First-principles data

crystal, symmetry, case, method, remark, result
monoclinic HfO2, P21/c, "interstitial Fe, charge +1, spin 3/2, about Ci symmetry, nucleus: Fe with 4 O at 2.01 to 2.04 Å and 2 Hf at 2.48 Å, part of the defect and with the most spin", r²SCAN on HSE06 geometries, -, spin-up minus spin-down electron count in the atom's Voronoi cell 2.891 electrons
quartz (SiO₂), P3₂21, "Ag in an interstitial position, charge 0, spin 1/2, about C2 symmetry, nucleus: Si with 4 O at 1.63 to 1.71 Å and 1 Ag at 2.46 Å, 2.46 Å from the atom with the most spin", HSE, this charge is never the stable one, spin-up minus spin-down electron count in the atom's Voronoi cell 0.177 electrons; s-projected spin magnetization within the atom's PAW sphere 0.023 electrons; p-projected spin magnetization within the atom's PAW sphere 0.038 electrons; Nd↑ − Nd↓ in the atom's PAW sphere 0.017 electrons
Si, -, "C in an interstitial position next to N in an interstitial position, charge 0, spin 1/2, about Cs symmetry, nucleus: Si with 4 Si at 2.33 to 2.36 Å, 3.15 Å from the atom with the most spin, mean of 2 alike", PBEsol on HSE06 geometries, -, spin-up minus spin-down electron count in the atom's Voronoi cell 0.035 electrons
4H-SiC, -, "B in an interstitial position, 4H polytype, charge 0, spin 1/2, about Cs symmetry, nucleus: Si with 4 C at 1.86 to 1.90 Å, 4.38 Å from the atom with the most spin, mean of 2 alike", PBEsol on HSE06 geometries, this charge is never the stable one, spin-up minus spin-down electron count in the atom's Voronoi cell 0.009 electrons
β-Si3N4, P63/m, "interstitial N, charge -2, spin 1/2, about C1 symmetry, nucleus: Si with 5 N at 1.75 to 1.89 Å, 1.83 Å from the atom with the most spin", DD-PBE0 on HSE06 geometries, this charge is never the stable one, spin-up minus spin-down electron count in the atom's Voronoi cell 0.005 electrons